ScIBr (P2$_{1}$/m) / rVV10 (remark: without LO-TO splitting) / highest-frequency Γ mode without LO–TO splitting: 251 cm^-1
Ag2Cu3In (Cm) / r2SCAN (remark: doubtful: it relaxed to a cell whose proportions differ from the given one's by over 8%; without LO-TO splitting) / highest-frequency Γ mode without LO–TO splitting: 212 cm^-1
BiAsSe$_{3}$ (R3m) / rVV10 (remark: without LO-TO splitting) / highest-frequency Γ mode without LO–TO splitting: 199 cm^-1
MnFe$_{2}$Ni (P$\bar{6}$m2) / PET-OMat-S (machine-learned potential) (remark: without LO-TO splitting) / highest-frequency Γ mode without LO–TO splitting: 286 cm^-1
Y$_{3}$Sc$_{2}$AlN$_{6}$ (C2/m) / PET-OMat-S (machine-learned potential) (remark: without LO-TO splitting) / highest-frequency Γ mode without LO–TO splitting: 593 cm^-1
Pd$_{3}$Ni$_{2}$ (C2/c) / SevenNet-l3i5 (machine-learned potential) (remark: without LO-TO splitting) / highest-frequency Γ mode without LO–TO splitting: 229 cm^-1
La$_{3}$Ni$_{4}$Si$_{2}$ (C2/m) / SevenNet-0 (machine-learned potential) (remark: without LO-TO splitting) / highest-frequency Γ mode without LO–TO splitting: 323 cm^-1
ScSe$_{5}$ (Cmcm) / rVV10 (remark: without LO-TO splitting) / highest-frequency Γ mode without LO–TO splitting: 303 cm^-1
Zr2NbRh (P4/mmm) / PBEsol (remark: without LO-TO splitting) / highest-frequency Γ mode without LO–TO splitting: 218 cm^-1
Zr$_{4}$NiS$_{8}$ (C2/m) / PBEsol (remark: without LO-TO splitting) / highest-frequency Γ mode without LO–TO splitting: 346 cm^-1
SrBe$_{2}$P$_{2}$ (I4/mmm) / PBEsol (remark: without LO-TO splitting) / highest-frequency Γ mode without LO–TO splitting: 579 cm^-1
Sc$_{4}$GaC$_{2}$Sb (P$\bar{6}$m2) / PBEsol (remark: without LO-TO splitting) / highest-frequency Γ mode without LO–TO splitting: 555 cm^-1
Sc$_{3}$RhIn$_{3}$Sn$_{2}$ (P$\bar{6}$2m) / PET-OMAD-S (machine-learned potential) (remark: without LO-TO splitting) / highest-frequency Γ mode without LO–TO splitting: 214 cm^-1
YRhBi$_{2}$ (P4/nmm) / PBEsol (remark: without LO-TO splitting) / highest-frequency Γ mode without LO–TO splitting: 153 cm^-1
LaTi$_{2}$Ga$_{4}$ (I4/mmm) / PBEsol (remark: without LO-TO splitting) / highest-frequency Γ mode without LO–TO splitting: 263 cm^-1
Co$_{2}$NiAl$_{3}$ (P3m1) / r2SCAN (remark: doubtful; without LO-TO splitting) / highest-frequency Γ mode without LO–TO splitting: 362 cm^-1
Ca$_{2}$Ir$_{2}$Al$_{3}$ (C2/m) / PET-MAD-S 1.6 (machine-learned potential) (remark: without LO-TO splitting) / highest-frequency Γ mode without LO–TO splitting: 368 cm^-1
RbKPtTe2 (Imm2) / SevenNet-l3i5+D3(BJ) (machine-learned potential) (remark: without LO-TO splitting) / highest-frequency Γ mode without LO–TO splitting: 176 cm^-1
Zr$_{2}$TiRh$_{3}$ (Immm) / PET-OMat-S (machine-learned potential) (remark: without LO-TO splitting) / highest-frequency Γ mode without LO–TO splitting: 256 cm^-1
Sc$_{3}$PdGe$_{3}$ (C2/m) / MACE-MPA-0 (machine-learned potential) (remark: without LO-TO splitting) / highest-frequency Γ mode without LO–TO splitting: 250 cm^-1
Y$_{3}$Cu$_{2}$ (Cmmm) / MACE-MPA-0 (machine-learned potential) (remark: without LO-TO splitting) / highest-frequency Γ mode without LO–TO splitting: 143 cm^-1
YNbSi (P4/nmm) / PET-OMat-S (machine-learned potential) (remark: without LO-TO splitting) / highest-frequency Γ mode without LO–TO splitting: 298 cm^-1
Rh$_{6}$NiAl$_{5}$ (Cmmm) / SevenNet-l3i5 (machine-learned potential) (remark: without LO-TO splitting) / highest-frequency Γ mode without LO–TO splitting: 385 cm^-1
Ti2V2Mn (I4/mmm) / PBEsol (remark: without LO-TO splitting) / highest-frequency Γ mode without LO–TO splitting: 303 cm^-1